DFT results

According to DFT (r2SCAN), monoclinic Zn3Pd2Zr2 in C2/m has an imaginary part of the interband dielectric function at 3 eV of 11 and an imaginary part of the interband dielectric function at 5 eV of 9.7. At the DFT (r2SCAN) level, LaIrBN in P4/nmm shows an imaginary part of the interband dielectric function at 3 eV of 12 and an imaginary part of the interband dielectric function at 5 eV of 8.3. At the DFT (r2SCAN) level, rhombohedral Rh7Ba3Si2 in R-3m shows an imaginary part of the interband dielectric function at 3 eV of 12 and an imaginary part of the interband dielectric function at 5 eV of 6.5. At the DFT (r2SCAN) level, Hf5Cu3 in P4/mmm shows an imaginary part of the interband dielectric function at 0.5 eV of 74, an imaginary part of the interband dielectric function at 0.75 eV of 49, an imaginary part of the interband dielectric function at 1 eV of 37, an imaginary part of the interband dielectric function at 1.25 eV of 27, an imaginary part of the interband dielectric function at 1.5 eV of 23 and an imaginary part of the interband dielectric function at 2 eV of 15. According to DFT (r2SCAN), tetragonal Al2GaV5 in I4/mmm has an imaginary part of the interband dielectric function at 0.5 eV of 72, an imaginary part of the interband dielectric function at 0.75 eV of 52, an imaginary part of the interband dielectric function at 1 eV of 36, an imaginary part of the interband dielectric function at 1.25 eV of 32, an imaginary part of the interband dielectric function at 1.5 eV of 29 and an imaginary part of the interband dielectric function at 2 eV of 22. At the DFT (r2SCAN) level, orthorhombic InCuHf in Cmcm shows an imaginary part of the interband dielectric function at 3 eV of 17 and an imaginary part of the interband dielectric function at 5 eV of 11. According to DFT (r2SCAN), tetragonal CoW2 in I4/mcm has an imaginary part of the interband dielectric function at 3 eV of 25 and an imaginary part of the interband dielectric function at 5 eV of 16. At the DFT (r2SCAN) level, tetragonal Ga6Ir4Ca in I-42m shows an imaginary part of the interband dielectric function at 3 eV of 9.7 and an imaginary part of the interband dielectric function at 5 eV of 8.2. At the DFT (r2SCAN) level, tetragonal Al8PdY2 in P4/mmm shows an imaginary part of the interband dielectric function at 0.5 eV of 25, an imaginary part of the interband dielectric function at 0.75 eV of 18, an imaginary part of the interband dielectric function at 1 eV of 21, an imaginary part of the interband dielectric function at 1.25 eV of 24, an imaginary part of the interband dielectric function at 1.5 eV of 27 and an imaginary part of the interband dielectric function at 2 eV of 26. At the DFT (r2SCAN) level, Ca2PtGa7 in P-4m2 shows an imaginary part of the interband dielectric function at 3 eV of 17 and an imaginary part of the interband dielectric function at 5 eV of 7.3. At the DFT (r2SCAN) level, orthorhombic PtPd3Ba4 in Pmm2 shows an imaginary part of the interband dielectric function at 3 eV of 12 and an imaginary part of the interband dielectric function at 5 eV of 4.3. At the DFT (r2SCAN) level, rhombohedral Al3Mo2V2 in R-3m shows an imaginary part of the interband dielectric function at 0.5 eV of 27, an imaginary part of the interband dielectric function at 0.75 eV of 54, an imaginary part of the interband dielectric function at 1 eV of 45, an imaginary part of the interband dielectric function at 1.25 eV of 43, an imaginary part of the interband dielectric function at 1.5 eV of 36 and an imaginary part of the interband dielectric function at 2 eV of 27.